When the IrCl3 + SiH2I2 → IrCl2I + SiH2ClI ligand-exchange transition state in the gas phase (triplet pathway) is calculated with ωB97X-D3(BJ), the interatomic distance R(Ir-Cl) of the cleaving bond is 2.32 Å, the Mayer bond order of the breaking Ir–Cl bond is 0.62, the interatomic distance R(Si-I) of the cleaving bond is 2.74 Å, the Mayer bond order of the breaking Si–I bond is 0.63, the r(Ir–I) for the bond being formed is 2.54 Å and the Mayer bond order of the forming Ir-I bond is 0.81.